First-principles data

With DFT-HSE06, we obtain for a substitutional Ni impurity at the Si site (Ni_{Si}) in zinc blende Si0.5Ge0.5 (an ordered alloy, charge -1, spin 1/2, about Cs symmetry, nucleus: Ge with 1 Ni at 2.35 Å and 3 Si at 2.39 to 2.44 Å, 2.35 Å from the atom with the most spin, mean of 2 alike) (remark: not the lowest state that a search found; not HSE06's ground state; the isotropic part lacks core polarization) a smallest-magnitude principal value of the ⁷³Ge hyperfine tensor of -45.7 MHz, a principal HFCC A(⁷³Ge), intermediate in magnitude of -47.1 MHz and a principal component of A(⁷³Ge) with the largest absolute value of -48.8 MHz.
With DFT-HSE06, we obtain for the Si-vacancy pair (Si_{Ge}–V_{Ge}) in rutile GeO2 (charge -3, spin 1/2, about C1 symmetry, nucleus: Ge with 6 O at 1.85 to 1.96 Å, 3.66 Å from the atom with the most spin) (remark: the isotropic part lacks core polarization) a smallest-magnitude principal value of the ⁷³Ge hyperfine tensor of 1.25 MHz, a principal HFCC A(⁷³Ge), intermediate in magnitude of 1.35 MHz and a principal component of A(⁷³Ge) with the largest absolute value of 1.37 MHz.
With DFT-HSE06, we obtain for Ge on Al's site next to interstitial O in α-Al2O3 in R-3c (charge 0, spin 1/2, about C1 symmetry, nucleus: Ge with 6 O at 1.83 to 2.03 Å, part of the defect, 2.77 Å from the atom with the most spin) (remark: this charge is never the stable one; the isotropic part lacks core polarization) a smallest-magnitude principal value of the ⁷³Ge hyperfine tensor of 8.38 MHz, a principal HFCC A(⁷³Ge), intermediate in magnitude of 8.45 MHz and a principal component of A(⁷³Ge) with the largest absolute value of 9.08 MHz.
Calculations on a Ta substitutional (Ta_{Ge}) in alpha-Ge (at the measured lattice, charge -1, spin 1, about Td symmetry, nucleus: Ge with 3 Ge at 2.44 Å and 1 Ta at 2.52 Å, 2.52 Å from the atom with the most spin, mean of 4 alike) with DFT-HSE06 (remark: the isotropic part lacks core polarization) yield a smallest-magnitude principal value of the ⁷³Ge hyperfine tensor of 15.7 MHz, a principal HFCC A(⁷³Ge), intermediate in magnitude of 15.7 MHz and a principal component of A(⁷³Ge) with the largest absolute value of 16.7 MHz.